{"compound": "Sr2Ag2Ga", "space_group": "C2/c", "system": "(100) surface, 20.0 Å film", "method": "r2SCAN", "surface energy [J m-2]": 0.59}
{"compound": "Hf5N4", "space_group": "I4/m", "system": "(100) surface, 14.2 Å film", "method": "PBEsol", "surface energy [J m-2]": 2.35}
{"compound": "YZr4N4", "space_group": "I4/m", "system": "(001) surface, 4.5 Å film", "method": "PBEsol", "surface energy [J m-2]": 1.59}
{"compound": "(112̄0) TiRhZn surface", "space_group": "P3̄m1, trigonal", "system": "6.5 Å thick film", "method": "r2SCAN", "surface energy [J m-2]": 1.77}